DFT results

hexagonal Ti<sub>3</sub>Sn, Al-on-Sn substitution, 1 in 6 by DFT-HSE06 -> mean density of states in a window of roughly ±0.4 eV centred on E<sub>F</sub> 0.712 states/eV per atom
Ge<sub>4</sub>C (R-3m) by vdW-DF3-opt1 -> mean density of states in a window of roughly ±0.4 eV centred on E<sub>F</sub> 0.141 states/eV per atom
La<sub>4</sub>GeAs<sub>2</sub> (I-42d), Al-on-As substitution, 1 in 8 by DFT-PBEsol -> mean density of states in a window of roughly ±0.4 eV centred on E<sub>F</sub> 0.785 states/eV per atom
β-W-type Nb<sub>3</sub>In by r²SCAN+rVV10 -> mean density of states in a window of roughly ±0.4 eV centred on E<sub>F</sub> 1.241 states/eV per atom
Pd<sub>2</sub>Ge (P31m), In-on-Ge substitution (site 1 of 2), 1 in 9 by DFT-PBEsol -> mean density of states in a window of roughly ±0.4 eV centred on E<sub>F</sub> 0.274 states/eV per atom
AgNi<sub>5</sub>Te<sub>8</sub> (I-4m2), neutral antisite Ag on the Te sublattice (next to 4 Ni), 28-atom cell by TM -> mean density of states in a window of roughly ±0.4 eV centred on E<sub>F</sub> 0.590 states/eV per atom
Mg<sub>4</sub>IrRh<sub>3</sub> (R-3m), neutral Ir vacancy defect, 32-atom cell by WC -> mean density of states in a window of roughly ±0.4 eV centred on E<sub>F</sub> 0.801 states/eV per atom
Nb<sub>6</sub>Ag<sub>3</sub>Hg (Amm2) by DFT-HSE06 -> mean density of states in a window of roughly ±0.4 eV centred on E<sub>F</sub> 0.454 states/eV per atom, E<sub>mix</sub> (ref. Nb<sub>3</sub>Ag<sub>2</sub> and Nb<sub>3</sub>Hg<sub>2</sub>, both I4/mmm) -21.96 meV/atom
Ta<sub>4</sub>Nb<sub>4</sub>CN<sub>3</sub> (P3m1), neutral antisite C on the N sublattice (site 3 of 3), 48-atom cell by DFT-r2SCAN -> mean density of states in a window of roughly ±0.4 eV centred on E<sub>F</sub> 0.397 states/eV per atom
KAgF<sub>3</sub> (Pm-3m) by LDA (VWN) -> mean density of states in a window of roughly ±0.4 eV centred on E<sub>F</sub> 0.265 states/eV per atom
Ta2W4Ga7B (C2) by DFT-PBEsol -> mean density of states in a window of roughly ±0.4 eV centred on E<sub>F</sub> 0.477 states/eV per atom
Hf<sub>2</sub>TaNb<sub>3</sub>N<sub>6</sub> (P3m1), neutral Nb vacancy defect (site 1 of 3), 48-atom cell by DFT-r2SCAN -> mean density of states in a window of roughly ±0.4 eV centred on E<sub>F</sub> 0.273 states/eV per atom
La<sub>2</sub>Pd<sub>3</sub>AuAs<sub>4</sub> (C222) by DFT-HSE06 -> mean density of states in a window of roughly ±0.4 eV centred on E<sub>F</sub> 0.286 states/eV per atom
Ba2N2Cl (C2/c) by vdW-DF-C09 -> mean density of states in a window of roughly ±0.4 eV centred on E<sub>F</sub> 0.414 states/eV per atom
Sr2IrCu3Ga4 (P-4m2), neutral Cu-on-Ga antisite (site 3 of 3), 30-atom cell by DFT-PBEsol -> mean density of states in a window of roughly ±0.4 eV centred on E<sub>F</sub> 0.488 states/eV per atom
B2 CoAl, In-on-Al substitution, 1 in 16 by DFT-r2SCAN -> mean density of states in a window of roughly ±0.4 eV centred on E<sub>F</sub> 0.477 states/eV per atom
Rh3Si (I4/mcm) by DFT-HSE06 -> mean density of states in a window of roughly ±0.4 eV centred on E<sub>F</sub> 0.563 states/eV per atom
CoAl<sub>3</sub> (P-1) by DFT-HSE06 -> mean density of states in a window of roughly ±0.4 eV centred on E<sub>F</sub> 0.199 states/eV per atom
Hf5IrGa2 (Fmmm) by SOGGA -> mean density of states in a window of roughly ±0.4 eV centred on E<sub>F</sub> 1.015 states/eV per atom
NaCaTa<sub>2</sub>N<sub>4</sub> (P2/m) by DFT-PBEsol -> mean density of states in a window of roughly ±0.4 eV centred on E<sub>F</sub> 0.242 states/eV per atom, E<sub>mix</sub> (ref. CaTaN<sub>2</sub> and NaTaN<sub>2</sub>, both R-3m) -7.729 meV/atom
Ba<sub>4</sub>PoI<sub>4</sub> (C2/m), Te-on-I substitution (5-fold site), 1 in 12 by r²SCAN+SOC -> mean density of states in a window of roughly ±0.4 eV centred on E<sub>F</sub> 0.445 states/eV per atom
TaW2MoSe8 (Cm), Te substituting for Se (site 8 of 8), 12.5% Te by r²SCAN+D3(BJ) -> mean density of states in a window of roughly ±0.4 eV centred on E<sub>F</sub> 0.240 states/eV per atom
Ga3B5N4As4 (Cm), neutral Ga-on-As antisite (site 3 of 4), 32-atom cell by DFT-HSE06 -> mean density of states in a window of roughly ±0.4 eV centred on E<sub>F</sub> 0.069 states/eV per atom
Y<sub>4</sub>RuIr<sub>2</sub> (R-3m), neutral antisite Y on the Ir sublattice, 28-atom cell by DFT-PBEsol -> mean density of states in a window of roughly ±0.4 eV centred on E<sub>F</sub> 0.580 states/eV per atom